First-principles data

r2SCAN meta-GGA predicts that MoAlB MAB phase has a density of 6.41 g/cm³, an energy above competing phases of -44 meV/atom, a cohesive energy of 5.62 eV/atom and a states at Fermi level of 0.22 per eV per atom. Measurements on it find a density of 6.373 g/cm³.